AgCu5 in Cmmm / PET-OMAD-S (machine-learned potential) / bulk modulus 146 GPa
delta′-NTi2 in I41/amd, No. 141, indium substitutional on titanium, site fraction 1/20 / r2SCAN+SOC (remark: doubtful: it includes the strain energy of another functional's geometry) / substitution energy 3.50 eV
In6Se3S5 in R3m, P substituting for S (site 1 of 3), 1 in 10 / r²SCAN / substitution energy 0.09 eV
Hf5N2Zr2(010) surface in C2/m, No. 12, 4.4 Å thick film / r²SCAN / work function 3.42 eV
La2NiRu3 in R-3m, No. 166 / r²SCAN / lattice constant a 5.299 Å / lattice constant c 13.48 Å / density 9.723 g/cm³ / mean distance to the nearest neighbour 2.817 Å / mean distance from Ru to its 6 nearest neighbours 2.672 Å
Ag2Li2P2Sr(10-11) surface in R-3m, No. 166, 3.7 Å thick film / rev-vdW-DF2 / work function 3.40 eV
NbPtS2Se2 in Pm, No. 6, nanosheet, thickness of 5 layers / r2SCAN+D3(BJ)+SOC (remark: doubtful) / work function 5.15 eV
IrMg3Zn8 in Cm, No. 8 / GGA-PBEsol / density of states within about 0.4 eV of the Fermi level 0.223 states/eV per atom
ordered LaP0.8As0.2(100) surface in Immm, No. 71, 8.5 Å thick film / N12 / ionization energy 3.12 eV
AsCd4Hg2Mg2Te7 in P1, No. 1, two solute atoms far from each other / SCAN+rVV10 (remark: doubtful: it includes the strain energy of another functional's geometry) / interaction energy of the pair (negative for attraction) -0.034 eV
Ag2InY3(101) surface in P4/mmm, No. 123, 6.8 Å thick film / GGA-PBEsol / calculated band gap 0.00 eV
Mg4Sc3Ag in P4/mmm, (110) surface, 9.8 Å film / GGA-PBEsol / work function 3.80 eV